According to r²SCAN, an ordered alloy with Se on 1 of 16 Mo sites in Mo (Im-3m) (neutral Mo15Se cell of symmetry Pm-3m, in tension along [100], other stresses relaxed) has a volume change at 13.3% tensile strain of 4.5 %, a volume change at 15% tensile strain of 4.7 % and a volume change at 17.5% tensile strain of 4.1 %.

At the ωB97X-D3(BJ) level, the gas-phase ligand exchange PtH2(CH3)Cp + BH3 → PtH3Cp + BH2CH3 shows a r_Pt–H (new bond in product 1) of 1.55 Å, a Pt–H Mayer bond order in the first product (new bond) of 0.88, a q_Hirshfeld(Pt) in product 1 of 0.25 e, a distance between the newly bonded B and C atoms in the second product of 1.56 Å, a BO_Mayer(B–C) of the new bond in product 2 of 1.16 and a Hirshfeld partial charge q(B) in the second product of 0.18 e.

At the rev-vdW-DF2 level, solid Sc(C5H4SiMe3)3 (C5H4SiMe3 has SMILES C[Si](C)(C)c1cc[cH-]c1) (molecular crystal, space group Pbca, 8 formula units per primitive cell, hypothetical packing copied from the Lu analogue) shows a mean Sc–C bond distance of 2.588 Å, a smallest intermolecular C–H separation of 2.70 Å, a closest intermolecular H···H contact of 2.15 Å and a closest intermolecular C···C contact of 3.49 Å.

According to GGA-PBEsol, the Sc_Cu substitutional defect at the Σ5(310)[001] STGB in fcc Cu (coverage of 1 Sc per 0.20 nm² of grain boundary, strained in tension perpendicular to the boundary at 0 K without Poisson contraction, 40-site bicrystal supercell with a smallest lateral dimension of 3.6 Å and boundaries separated by 12 Å) (remark: not checked against measurements; usually a few % past an instability) has an ideal tensile strength (maximum normal stress) of 19.4 GPa.

At the PBEsol on r2SCAN geometries level, Cr diffusing interstitially in hexagonal titanium diboride (P6/mmm) (remark: not checked against measurements; may not be converged with the cell's size) shows a solution energy at the highest saddle point, relative to bulk Cr of 9.91 eV.

According to HSE06 ΔSCF on r2SCAN+rVV10 geometries, a C atom (bonded to 2 H, N and C; one of 4 alike) of intact adsorbed Hf(NEtMe)4 on silicon (100) surface (2×1) whose dimers each carry one hydrogen atom and one OH group, with all the groups on the same side of the row (surface coverage 0.42 nm⁻²) (remark: its lab check passed, but had no case like this; the surface is metastable, as it has a lower form; at best metastable, as a reacted form is lower) has a binding energy E_b of the carbon 1s level with respect to the vacuum level of the surface without adsorbates (calibrated to one measured line) of 290.11 eV.

At the r2SCAN molecular dynamics level, the recoil ejection of HfF from the surface of initially bare amorphous HfO2, then modified (O replaced by 2 F: 0.8 per nm²) (kick along the outward normal to the group HfF as a whole with ligands that it shared with its neighbours, which has 5 Hf-O and 1 F-Hf bonds to the surface and whose Hf lies 1.08 Å below the highest atom, 1.19 nm² cell at 0 K) (remark: not checked against measurements; a learned potential made the glass) shows an estimated residual outward kinetic energy of HfFO2 after escape, for a recoil energy of 20.49 eV of 0.68 eV, an estimated residual outward kinetic energy of HfFO2 after escape, for a recoil energy of 20.7 eV of 0.84 eV and an estimated residual outward kinetic energy of HfFO2 after escape, for a recoil energy of 29.22 eV of 10.38 eV.

According to ωB97M-V//ωB97X-D3(BJ), gaseous W(CO)4(NCMe) (name: (acetonitrile)tetracarbonyltungsten) has a C-centred 2p character of the orbital holding the additional electron in the structurally relaxed anion of 38 %, a N-centred 2p character of the orbital holding the additional electron in the structurally relaxed anion of 12 % and a fraction of the relaxed anion's excess-electron orbital outside the occupied free-atom shells of 7 %.